Computed values

In3Sn2 (P-3m1, No. 164) by LDA -> electronic DOS in a window of about ±0.2 eV centered on the Fermi energy 0.463 states/eV per atom, Voigt–Reuss–Hill shear modulus 5.81 GPa, polycrystalline Young's modulus (Hill) 16.75 GPa, second-order elastic constant C11 51.69 GPa, second-order elastic constant C12 46.13 GPa, second-order elastic constant C13 43.74 GPa
AgMgPt6 (Fm-3m, No. 225) by rSCAN (remark: doubtful) -> electronic DOS in a window of about ±0.2 eV centered on the Fermi energy 0.784 states/eV per atom
Cu5Ti (F-43m, No. 216) by WC -> electronic DOS in a window of about ±0.2 eV centered on the Fermi energy 0.696 states/eV per atom
CaCuGe2Pd (I-4m2, No. 119) by HSE06 -> electronic DOS in a window of about ±0.2 eV centered on the Fermi energy 0.357 states/eV per atom
Mg2NiRh (P4/mmm, No. 123) by PBEsol -> electronic DOS in a window of about ±0.2 eV centered on the Fermi energy 0.409 states/eV per atom, mean carrier speed at the Fermi energy 5.078 10⁵ m/s, Voigt–Reuss–Hill shear modulus 60.81 GPa, polycrystalline Young's modulus (Hill) 154.8 GPa, second-order elastic constant C11 203.8 GPa, second-order elastic constant C12 47.38 GPa
Cd2La3Zn (P4/mmm, No. 123) by r2SCAN -> electronic DOS in a window of about ±0.2 eV centered on the Fermi energy 1.036 states/eV per atom, Voigt–Reuss–Hill shear modulus 21.53 GPa, polycrystalline Young's modulus (Hill) 56.00 GPa, second-order elastic constant C11 62.05 GPa, second-order elastic constant C12 40.47 GPa, second-order elastic constant C13 38.88 GPa
Pt2S3Se3Ta (P3m1, No. 156), uniaxially strained by -2.4% along [1-100], zero transverse strain by HSE12s -> electronic DOS in a window of about ±0.2 eV centered on the Fermi energy 0.191 states/eV per atom
AuIn2Zr (P4/mmm, No. 123) by HSE06 -> electronic DOS in a window of about ±0.2 eV centered on the Fermi energy 0.322 states/eV per atom, mean carrier speed at the Fermi energy 7.169 10⁵ m/s